WSi2C3 (Cmc21)
functional: r²SCAN
mass per unit volume: 6.973 g/cm^3
⟨dNN⟩: 1.882 Å
a: 3.151 Å
b: 17.54 Å
length of lattice vector c: 4.756 Å
mean W-site bond distance (CN = 4): 2.131 Å

FeGa12 (Im-3)
functional: SevenNet-l3i5 (machine-learned potential)
lowest zone-center optical phonon frequency (negative if imaginary): -109.8 cm⁻¹

Ag1 Al3 Ni1 Pt1 Zr3 (No. 190)
functional: MACE-MPA-0 (machine-learned potential)
formation enthalpy: -0.65 eV per atom

SbGa3Se6 (P21/m)
functional: r2SCAN+D3(BJ)
mean distance between the Ga site and its first-shell neighbors: 2.638 Å

Fe3 Ir1 Pt2 Rh2 (No. 69)
functional: MACE-MPA-0 (machine-learned potential)
cell volume per atom: 14.1 A^3/atom

Pt1 Ru2 Ti1 (No. 11)
functional: GGA-PBEsol
cell volume per atom: 14.1 A^3/atom

ScTi5N6 (C2/m), at 8 GPa
functional: mTASK
D(E) averaged from about 0.4 eV below to about 0.4 eV above EF: 0.328 states/eV per atom

Bi1 Cs1 Sr1 (No. 129), at 3 GPa
functional: HSE
calculated minimum direct band gap: 1.723 eV
hole effective mass (harmonic mean over directions): 0.791 m0
median optical transition energy E_med: 4.082 eV